First-principles data

At the r2SCAN level, ScAsO4 (#65) shows a density of 4.82 g/cm³, an energy above competing phases of 154 meV/atom and a cohesive energy of 5.36 eV/atom. At the r2SCAN level, Pd4La3 (#148) shows a density of 8.50 g/cm³, an energy above competing phases of 8 meV/atom, a cohesive energy of 4.88 eV/atom and a states at Fermi level of 0.60 per eV per atom. At the r2SCAN level, Ir2CdSe4 (#164) shows a density of 8.02 g/cm³, an energy above competing phases of 141 meV/atom and a cohesive energy of 3.98 eV/atom. At the r2SCAN+rVV10 level, In2CdCl6 (#146) shows a density of 3.72 g/cm³, an energy above competing phases of 86 meV/atom and a cohesive energy of 2.88 eV/atom. At the r2SCAN+rVV10 level, Ti2Te (#129) shows a density of 5.75 g/cm³, an energy above competing phases of 65 meV/atom, a cohesive energy of 4.62 eV/atom and a states at Fermi level of 0.45 per eV per atom. According to r2SCAN+rVV10, K2Ge2O3 (#199) has a density of 3.59 g/cm³, an energy above competing phases of 52 meV/atom and a cohesive energy of 4.27 eV/atom. According to r2SCAN, La2Ti2SiO9 (C2/m) has a density of 5.19 g/cm³, an energy above competing phases of -6 meV/atom and a cohesive energy of 6.90 eV/atom. At the r2SCAN level, TaTiHf2Pb2BaKS12 (#6) shows a density of 5.51 g/cm³, an energy above competing phases of 34 meV/atom and a cohesive energy of 4.94 eV/atom. At the r2SCAN level, GaS (#160) shows a density of 3.75 g/cm³, an energy above competing phases of -94 meV/atom and a cohesive energy of 3.67 eV/atom. Experiment gives GaS (hexagonal, P63/mmc) a density of 3.8 g/cm³ (298 K). According to optB86b-vdW, TaOsSb (F-43m) has a density of 13.75 g/cm³ and an energy above competing phases of 23 meV/atom. At the r2SCAN level, Li2B (#71) shows a density of 0.99 g/cm³, an energy above competing phases of 83 meV/atom, a cohesive energy of 3.20 eV/atom and a states at Fermi level of 0.26 per eV per atom. At the r2SCAN+rVV10 level, Sn2CdI6 (#148) shows a density of 5.23 g/cm³, an energy above competing phases of 8 meV/atom and a cohesive energy of 2.46 eV/atom. According to r2SCAN+rVV10, NaNbO2 (P63/mmc) has a density of 5.70 g/cm³, an energy above competing phases of -103 meV/atom and a cohesive energy of 5.91 eV/atom. According to r2SCAN, ZnAl2SiN4 (I-42m) has a density of 4.09 g/cm³, an energy above competing phases of 8 meV/atom and a cohesive energy of 5.35 eV/atom. At the r2SCAN+rVV10 level, InBa2O (#63) shows a density of 5.86 g/cm³, an energy above competing phases of 96 meV/atom, a cohesive energy of 4.10 eV/atom and a states at Fermi level of 0.31 per eV per atom. At the r2SCAN+U level, MoSmBa2O6 (#12) shows a density of 6.66 g/cm³ and an energy above competing phases of -10 meV/atom. At the r2SCAN+rVV10 level, Bi2Nd (#64) shows a density of 9.85 g/cm³, an energy above competing phases of 18 meV/atom and a states at Fermi level of 0.29 per eV per atom. At the r2SCAN level, VBe2N3 (#1) shows a density of 3.54 g/cm³ and a cohesive energy of 5.51 eV/atom. According to r2SCAN, Al3Ir2 (#139) has a density of 11.12 g/cm³, an energy above competing phases of 106 meV/atom, a cohesive energy of 5.84 eV/atom and a states at Fermi level of 0.36 per eV per atom. At the r2SCAN level, 9M-IrBaO3 shows a density of 8.94 g/cm³, an energy above competing phases of 11 meV/atom, a cohesive energy of 5.35 eV/atom and a states at Fermi level of 0.31 per eV per atom. Experimentally, IrBaO3 (5H, C2/m) has a density of 9.08 g/cm³ (crystallographic density). At the r2SCAN level, K2NiF4-type RuBa2O4 shows a density of 6.81 g/cm³, an energy above competing phases of -8 meV/atom, a cohesive energy of 5.40 eV/atom and a states at Fermi level of 0.29 per eV per atom. At the r2SCAN level, AgSe (F-43m) shows a density of 6.02 g/cm³, an energy above competing phases of 189 meV/atom, a cohesive energy of 2.62 eV/atom and a states at Fermi level of 0.92 per eV per atom. According to r2SCAN, IrReMo6 (#200) has a density of 12.84 g/cm³, an energy above competing phases of 41 meV/atom, a cohesive energy of 6.11 eV/atom and a states at Fermi level of 0.79 per eV per atom. According to r2SCAN, Ti3N2 (#164) has a density of 5.06 g/cm³, an energy above competing phases of 86 meV/atom, a cohesive energy of 6.32 eV/atom and a states at Fermi level of 0.67 per eV per atom.